When the oxidation of the Si-Si bond in the silicon cluster model SiH2(OH)-Si(SiH3)3 by H2O2 in aqueous solution (3 further explicit waters, etchant at 1 mol/L, multistep oxidation) is calculated with ωB97M-V/C-PCM//B3LYP-D4 (remark: this method missed its lab check; in ωB97M-V/SMD it lies below a neighboring minimum, so is no barrier from that side), the Gibbs energy of the second transition state relative to the separated reactants (2 H transfers, 25 °C) is 78.1 kJ/mol.
We ran r2SCAN meta-GGA on an O atom (bonded to 1 In and 2 Ga; 3.64 Å from the defect) at interstitial H (charge +1; as a hydroxyl; nearest metals In at 2.7 Å, In at 2.7 Å, In at 2.7 Å, Ga at 3.0 Å and In at 3.3 Å) in amorphous In-Ga oxide (In:Ga = 1:1) (remark: such values missed their lab check; a learned potential made the glass) and found that its quadrupole coupling C_Q of ¹⁷O is 5.45 MHz and its field-gradient asymmetry η is 0.65.
When the reaction SiCl2I2* → SiCl2I* + I* on Mo/Si-terminated tetragonal MoSi2(110) is calculated with harmonic transition-state theory on RPBE//rev-vdW-DF2 (remark: the barrier may be too low, as DFT didn't follow the whole path), the log10 of the forward rate constant in s⁻¹ (200 °C) is 9.7, the log10 of the forward rate constant in s⁻¹ (300 °C) is 10.2, the log10 of the forward rate constant in s⁻¹ (400 °C) is 10.5, the log10 of the backward rate constant in s⁻¹ (300 °C, per site at unit coverages) is 4.4 and the log10 of the reaction probability per collision from the gas (300 °C) is 0.0.
We ran HSE06 on r2SCAN geometries on an In atom (bonded to 6 O; 3.03 Å from the defect) at interstitial H (charge +1; as a hydroxyl; nearest metals In at 2.4 Å, In at 2.6 Å, Ga at 2.9 Å, In at 3.0 Å and Ga at 3.1 Å) in amorphous InGaZnO4 (remark: such values missed their lab check, which had only other elements; a learned potential made the glass) and found that its quadrupole coupling C_Q of ¹¹⁵In is 96 MHz.
When the gas-phase dissociative electron attachment e⁻ + Ru(chd)(CO)2 → Ru(chd)(CO)⁻ + CO (chd: 1,3-cyclohexadiene) is calculated with PBE0-D3(BJ)//ωB97X-D3(BJ) (remark: not checked against measurements), the thermochemical threshold energy at 0 K is 1.19 eV.
We ran r2SCAN meta-GGA on Mg(Ta) in ferroelectric LiTaO3 (remark: this charge state isn't settled) and found that its Bader charge of the Mg atom (defect charge +3) is 1.76 e, its Bader charge of the Mg atom (defect charge +1) is 1.76 e, its Bader charge of the Mg atom (defect charge 0) is 1.76 e and its Bader charge of the Mg atom (defect charge -3) is 1.76 e.
We ran r2SCAN+rVV10 on the reaction HfCl4 → HfCl3* + Cl* at a full inhibitor layer of 3-hexyne (bound by hexyne → C6H9* + ½ H2; 3.2 per nm²), less one molecule per cell, on bare Ru(0001) (1.57 nm² cell) and found that its reacting Hf-Cl distance at the transition state is 3.20 Å, its reacting Hf-Ru distance at the transition state is 3.02 Å and its reacting Cl-Ru distance at the transition state is 2.43 Å.
When gaseous CuC11H23N2O in the saturated vapor over solid Cu2(C11H23N2O)2 (C11H23N2O has SMILES CC(C)N=C([N-]C(C)C)OC(C)(C)C) (molecular crystal, space group Pbca, 4 formula units per primitive cell) is calculated with rev-vdW-DF2 (remark: this method missed its lab check on differences between like compounds; melting and decomposition are ignored; this method overstates metal-organics' vapor pressures, on average over tenfold; this functional's sublimation energies depend on the pseudopotentials), the mole fraction (at the temperature where the vapor pressure is 1 Torr) is 5.8e-19.
We ran HSE06 (partly with r2SCAN force constants) + T-matrix and Boltzmann transport on As(Al) in AlN (charge +2, no free-carrier scattering, averaged over directions) (remark: the same calculation in r2SCAN missed its lab check on dopants that give free carriers; the defect's scattering is probably a little low) and found that its threshold defect concentration (lowering the lattice thermal conductivity at 300 K by 10%) is 8.7e+18 cm⁻³ and its threshold defect concentration (lowering the lattice thermal conductivity at 300 K by 50%) is 1.2e+20 cm⁻³.
We ran RPBE//rev-vdW-DF2 on the reaction Ru(CH3C(CH2)C(CH2)CH2)* → Ru* + CH3C(CH2)C(CH2)CH2* on Ru/Si-terminated CsCl-type RuSi(110) (remark: this method puts whole depositions too far uphill) and found that its reaction energy (each species adsorbed separately) is 1.49 eV.
We ran r2SCAN+rVV10 on the etch step HF(g) → F (on 1 Zr) + H (on 1 O) (HF splitting its H-F bond, starting over Zr and O) on fluorinated monoclinic ZrO2(-111), with 18.0 F per nm² (1.33 nm² cell) (remark: a surface atom is also pulled from its site; the product has a lower form; the surface is metastable, as it has a lower form; charges from the smooth valence density) and found that its total Bader charge of the atoms that came from the gas (with the products adsorbed) is 0.08 e.
We ran DFT (PBEsol) on the Σ61 (11 1 0)[001] symmetric tilt grain boundary in bcc W (remark: not checked against measurements) and found that its work of separation is 6.92 J/m².
We ran r2SCAN + harmonic transition-state theory on Cl migration by the interstitial mechanism in Ta2N (P-31m) (at rest Cl takes a site of N and pushes that atom out, in the slowest direction, along [001]) (remark: not checked against measurements; the lowest interstitial has a host atom off its site, which may take a high barrier to reach; the small cell strains the saddle, raising its energy; most of the impurity would be trapped at vacancies, so a measured diffusivity would be lower; reaching this path from the most stable site may cost more) and found that its log10 of the diffusivity in m²/s (100 °C) is -32.8, its log10 of the diffusivity in m²/s (400 °C) is -21.1, its log10 of the diffusivity in m²/s (800 °C) is -15.7, its activation energy of diffusion (Arrhenius slope at 400 °C) is 1.93 eV and its log10 of the diffusion prefactor D0 in m²/s (400 °C) is -6.6.
When the reaction Ti* + F* + Al(CH3)3(g) → Ti(CH3)* + AlF(CH3)2(g) at a top Ti atom (originally bonded to 4 O and 2 F) on fluorinated anatase TiO2(101) with an F coverage of 10.3 nm⁻² (1.16 nm² cell) is calculated with rev-vdW-DF2//r2SCAN+rVV10 (remark: not checked against measurements; a state may be metastable), the reaction energy of the ligand's uptake is -0.14 eV.
We ran rev-vdW-DF2 on Ag_Pd in free-standing monolayer penta-PdSe2 (remark: a lower bound, as the guest's own compounds aren't counted; not checked against measurements) and found that its formation energy when neutral (Se-rich, with Ag from fcc Ag) is 0.77 eV and its formation energy when neutral (Pd-rich, with Ag from fcc Ag) is 1.15 eV.
When thermal ALD, film: Al3Ta, starting surface: Al3Ta(110), Al-terminated, pulse sequence: TaBr5, Al(CH3)2Cl, H2 (doses: 10 Pa for 2 s then 100 Pa for 10 s then 100 Pa for 10 s, with 5 s purges) is calculated with a mean-field microkinetic model on optB88-vdW//rev-vdW-DF2 (worse than guessing on published processes) (remark: this model missed its lab check; saturation is unsure, as dense layers rebuild the surface; self-limited growth, off the film's composition, with solid C favoured; the amount may depend on the film's assumed reach), the net Al growth per cycle (300 °C) is 0.29 atoms/nm² and the net Ta growth per cycle (300 °C) is 1.2 atoms/nm².